Simulation summary

gas-phase reaction [Mg(OiPr)2]2 → 2 Mg(OiPr)2 | a collision-limit estimate on PBE0-D3(BJ) (remark: not checked against measurements) | log10 of an upper bound on the high-pressure rate constant in s⁻¹ at 200 °C: -11.7 | log10 of an upper bound on the high-pressure rate constant in s⁻¹ at 300 °C: -6.0 | log10 of an upper bound on the high-pressure rate constant in s⁻¹ at 400 °C: -2.0
gas-phase reaction Cu(MeCp) → Cu + MeCp | a collision-limit estimate on r2SCAN-D4//PBE0-D3(BJ) (remark: not checked against measurements) | log10 of an upper bound on the high-pressure rate constant in s⁻¹ at 200 °C: -5.5 | log10 of an upper bound on the high-pressure rate constant in s⁻¹ at 300 °C: -1.6 | log10 of an upper bound on the high-pressure rate constant in s⁻¹ at 400 °C: 1.1
gas-phase reaction WCl3 → WCl2 + Cl | a collision-limit estimate on PBE0-D3(BJ) (remark: not checked against measurements; a ground state's spin is unsure) | log10 of an upper bound on the high-pressure rate constant in s⁻¹ at 200 °C: -30.3 | log10 of an upper bound on the high-pressure rate constant in s⁻¹ at 300 °C: -22.1 | log10 of an upper bound on the high-pressure rate constant in s⁻¹ at 400 °C: -16.3
the gas-phase reaction GeCl2(PH3) → GeCl2 + PH3 | a collision-limit estimate on ωB97M-V//PBE0-D3(BJ) (remark: not checked against measurements; at the collision or kT/h limit) | log10 of an upper bound on the high-pressure rate constant in s⁻¹ at 200 °C: 13.0 | log10 of an upper bound on the high-pressure rate constant in s⁻¹ at 300 °C: 13.1 | log10 of an upper bound on the high-pressure rate constant in s⁻¹ at 400 °C: 13.1
gas-phase reaction ZrCl3(OiPr) → ZrCl2(OiPr) + Cl | a collision-limit estimate on CCSD(T)//PBE0-D3(BJ) (remark: not checked against measurements) | log10 of an upper bound on the high-pressure rate constant in s⁻¹ at 200 °C: -36.0 | log10 of an upper bound on the high-pressure rate constant in s⁻¹ at 300 °C: -26.7 | log10 of an upper bound on the high-pressure rate constant in s⁻¹ at 400 °C: -20.2
gas-phase reaction CrO2Br2 → CrO2Br + Br | a collision-limit estimate on PBE0-D3(BJ) (remark: not checked against measurements) | log10 of an upper bound on the high-pressure rate constant in s⁻¹ at 200 °C: -7.7 | log10 of an upper bound on the high-pressure rate constant in s⁻¹ at 300 °C: -3.4 | log10 of an upper bound on the high-pressure rate constant in s⁻¹ at 400 °C: -0.4
gas-phase reaction InFCl2 → InCl2 + F | a collision-limit estimate on r2SCAN-D4//PBE0-D3(BJ) (remark: not checked against measurements) | log10 of an upper bound on the high-pressure rate constant in s⁻¹ at 200 °C: -30.6 | log10 of an upper bound on the high-pressure rate constant in s⁻¹ at 300 °C: -22.3 | log10 of an upper bound on the high-pressure rate constant in s⁻¹ at 400 °C: -16.5
gas-phase reaction RuCp(dmpd) → Ru(dmpd) + Cp, dmpd: 2,4-dimethylpentadienyl | a collision-limit estimate on CCSD(T)//PBE0-D3(BJ) (remark: not checked against measurements) | log10 of an upper bound on the high-pressure rate constant in s⁻¹ at 200 °C: -39.6 | log10 of an upper bound on the high-pressure rate constant in s⁻¹ at 300 °C: -28.9 | log10 of an upper bound on the high-pressure rate constant in s⁻¹ at 400 °C: -21.5
gas-phase reaction B(tBu)3 → B(tBu)2 + tBu | a collision-limit estimate on CCSD(T)//PBE0-D3(BJ) (remark: not checked against measurements) | log10 of an upper bound on the high-pressure rate constant in s⁻¹ at 200 °C: -12.9 | log10 of an upper bound on the high-pressure rate constant in s⁻¹ at 300 °C: -6.8 | log10 of an upper bound on the high-pressure rate constant in s⁻¹ at 400 °C: -2.5
gas-phase reaction Al(NMe2) → Al + NMe2 | a collision-limit estimate on CCSD(T)//PBE0-D3(BJ) (remark: not checked against measurements) | log10 of an upper bound on the high-pressure rate constant in s⁻¹ at 200 °C: -23.4 | log10 of an upper bound on the high-pressure rate constant in s⁻¹ at 300 °C: -16.4 | log10 of an upper bound on the high-pressure rate constant in s⁻¹ at 400 °C: -11.4
gas-phase reaction V(SiMe3)Cl3 → VCl3 + SiMe3 | a collision-limit estimate on CCSD(T)//PBE0-D3(BJ) (remark: not checked against measurements; the program warned about an electronic state) | log10 of an upper bound on the high-pressure rate constant in s⁻¹ at 200 °C: -2.9 | log10 of an upper bound on the high-pressure rate constant in s⁻¹ at 300 °C: 0.9 | log10 of an upper bound on the high-pressure rate constant in s⁻¹ at 400 °C: 3.6
gas-phase reaction SnMe3(dmp) → SnMe3 + dmp, dmp: 3-dimethylaminopropyl | a collision-limit estimate on PBE0-D3(BJ) (remark: not checked against measurements) | log10 of an upper bound on the high-pressure rate constant in s⁻¹ at 200 °C: -9.5 | log10 of an upper bound on the high-pressure rate constant in s⁻¹ at 300 °C: -4.2 | log10 of an upper bound on the high-pressure rate constant in s⁻¹ at 400 °C: -0.5